HSE06 at r2SCAN's lattice predicts that a complex of a P antisite on the In site and an In vacancy defect (PIn–VIn) in zincblende indium phosphide (F-43m) (charge -1, Cs symmetry) (remark: further local modes may be missing) has a d(P–P) (shortest at the defect, 64-site supercell, one k-point) of 2.195 Å.
RPBE at r2SCAN's lattice predicts that a complex of a P dopant on a Te site and a P dopant on a Te site (PTe–PTe) in zincblende cadmium telluride (F-43m) (charge +2, C1 symmetry) has a length of the defect's P-P bond from a single-k-point calculation in a supercell of 64 sites of 2.217 Å.